1. HfNbMo [Imma]: HSEsol calculated band gap 0.0 eV